First-principles data

Formula; Symmetry; Theory; Result
Fe2Ni5Rh; Pbam; r²SCAN; "resistivity times mean free path along worst axis 13.8 ×10⁻¹⁶ Ω m²; spin polarisation of current 67 %"
Nb6FeAs2; P-62m; r²SCAN; resistivity times mean free path along worst axis 20.0 ×10⁻¹⁶ Ω m²
NiPt9Al2; P4/mmm; r²SCAN; "resistivity times mean free path along worst axis 12.9 ×10⁻¹⁶ Ω m²; spin polarisation of current 23 %"
BaPtTe; P-6m2; r2SCAN+rVV10; resistivity times mean free path along worst axis 689 ×10⁻¹⁶ Ω m²
Ba5ZnIn2; Pbam; r²SCAN; resistivity times mean free path along worst axis 60.4 ×10⁻¹⁶ Ω m²
Ni7AsP2; I4/mmm; r²SCAN; resistivity times mean free path along worst axis 40.4 ×10⁻¹⁶ Ω m²
Y3MnIn3Ge2; P-62m; r²SCAN; resistivity times mean free path along worst axis 43.4 ×10⁻¹⁶ Ω m²
BaCaPd2Al4; Amm2; r²SCAN; resistivity times mean free path along worst axis 23.7 ×10⁻¹⁶ Ω m²
Te3Se; C2/m; r2SCAN+rVV10; resistivity times mean free path along worst axis 14.6 ×10⁻¹⁶ Ω m²
Sr2NiZn3Ge4; P-4m2; r²SCAN; resistivity times mean free path along worst axis 37.3 ×10⁻¹⁶ Ω m²
Pd7CuP2; I4/mmm; r²SCAN; resistivity times mean free path along worst axis 14.5 ×10⁻¹⁶ Ω m²
Sc6Pt5Sn; P2/m; r²SCAN; resistivity times mean free path along worst axis 19.8 ×10⁻¹⁶ Ω m²
Nb4Mo2Ga3C3; C2/c; r²SCAN; resistivity times mean free path along worst axis 36.0 ×10⁻¹⁶ Ω m²
Ba4O3; R-3m; r2SCAN+rVV10; resistivity times mean free path along worst axis 64.0 ×10⁻¹⁶ Ω m²
ScCoRh2B; P4/mmm; r²SCAN; "resistivity times mean free path along worst axis 33.9 ×10⁻¹⁶ Ω m²; spin polarisation of current -68 %"
Mg4Cu3; P6/mmm; r²SCAN; resistivity times mean free path along worst axis 13.6 ×10⁻¹⁶ Ω m²
LaMgCu10; Pmmm; r²SCAN; resistivity times mean free path along worst axis 17.6 ×10⁻¹⁶ Ω m²
La2PdCu6Al3; P2/m; r²SCAN; resistivity times mean free path along worst axis 20.0 ×10⁻¹⁶ Ω m²
Mg8RhBi2; C2/m; r²SCAN; resistivity times mean free path along worst axis 25.2 ×10⁻¹⁶ Ω m²
ZrRhPdPt; Pmmm; r²SCAN; resistivity times mean free path along worst axis 12.7 ×10⁻¹⁶ Ω m²
Y8AuGe5; I-4; r²SCAN; resistivity times mean free path along worst axis 82.7 ×10⁻¹⁶ Ω m²
Hf4ZrC4; I4/m; r²SCAN; resistivity times mean free path along worst axis 24.2 ×10⁻¹⁶ Ω m²
La3Ag9Zn2; Immm; r²SCAN; resistivity times mean free path along worst axis 25.9 ×10⁻¹⁶ Ω m²
CeRh6Ge4; P-6m2; r²SCAN; resistivity times mean free path along worst axis 32.9 ×10⁻¹⁶ Ω m²
La2PdCu3; Pmm2; r²SCAN; resistivity times mean free path along worst axis 16.8 ×10⁻¹⁶ Ω m²
CeNi; Cmcm; r²SCAN; "resistivity times mean free path along worst axis 15.8 ×10⁻¹⁶ Ω m²; spin polarisation of current -42 %"
La3AgO; Pnma; r2SCAN+rVV10; resistivity times mean free path along worst axis 37.0 ×10⁻¹⁶ Ω m²
TiFeP; P21/m; r²SCAN; "resistivity times mean free path along worst axis 39.4 ×10⁻¹⁶ Ω m²; spin polarisation of current -14 %"
Mg4Pt3; R-3m; r²SCAN; resistivity times mean free path along worst axis 18.8 ×10⁻¹⁶ Ω m²
BaAuSn2; C2/c; r²SCAN; resistivity times mean free path along worst axis 38.0 ×10⁻¹⁶ Ω m²
RhIrAl4; C2/m; r²SCAN; resistivity times mean free path along worst axis 46.7 ×10⁻¹⁶ Ω m²
CaNi2Cu; R3m; r²SCAN; "resistivity times mean free path along worst axis 29.6 ×10⁻¹⁶ Ω m²; spin polarisation of current 40 %"